{"compound": "α-quartz SiO2", "system": "Ge–N defect pair (Ge_Si–N_O), charge 0, spin 1/2, about C1 symmetry, nucleus: O with 1 Si at 1.62 Å and 1 Ge at 1.73 Å, 2.85 Å from the atom with the most spin", "method": "r²SCAN on HSE06 geometries", "nuclear quadrupole coupling constant of ¹⁷O [MHz]": -6.16, "site spin magnetisation (Voronoi-cell integration) [electrons]": 0.013}
{"compound": "monoclinic HfO2", "space_group": "P21/c, no. 14", "system": "C interstitial, charge +1, spin 1/2, about C1 symmetry, nucleus: O with 4 Hf at 2.08 to 2.24 Å, 2.54 Å from the atom with the most spin", "method": "r²SCAN on HSE06 geometries", "nuclear quadrupole coupling constant of ¹⁷O [MHz]": -1.05, "site spin magnetisation (Voronoi-cell integration) [electrons]": 0.021}